First-principles data

mono-Cl-terminated Si(100)-(2×1) (one Cl bonded to each dimer atom), etch step (*Si)2(*SiCl)GeCl + Cl2(g) → (*Si)2GeCl2 + *SiCl2 (Cl2 breaking the Ge-Si dimer bond; Ge in place of the reacting Si atom), surface area of 1.18 nm² per cell
functional: r2SCAN+rVV10
zero-point correction to the adsorption energy before reaction: 0.01 eV
zero-point correction to the reaction energy (from the separated reactants to the product): 0.04 eV

Br-covered Ge(111), reaction H(g) + Br* → HBr(g) (abstraction by a radical) at a surface Ge atom, 1.25 nm² cell
functional: r2SCAN+rVV10
zero-point correction to the adsorption energy before reaction: 0.02 eV
zero-point correction to the reaction energy (from the separated reactants to the separated products): 0.14 eV

uncovered amorphous HfO<sub>2</sub> surface, ligand transfer O* + SiF4 → O-SiF3* + F*, which hands F to a top Hf atom (originally bonded to 5 O), surface area of 1.19 nm² per cell
functional: r2SCAN+rVV10
remark: a ligand has nearly transferred in the adsorbed state; one patch of a glass that a learned potential made
zero-point correction to the adsorption energy before reaction: 0.03 eV

α-cristobalite SiO<sub>2</sub>(101) with 4.9 Q3 silanols (single Si-OH) per nm², reaction O-Hf(NEtMe)3* + H → O-Hf(NEtMe)2(NMeCHMe)* + H2 (hydrogen abstraction by a radical; following O-H* + Hf(NEtMe)4 → O-Hf(NEtMe)3* + HNEtMe; the grafted Hf is bonded to one O and one OH of the surface), A = 1.63 nm² per surface cell
functional: r2SCAN+rVV10
zero-point correction to the adsorption energy before reaction: 0.01 eV
zero-point correction to the reaction energy (from the separated reactants to the separated products): -0.10 eV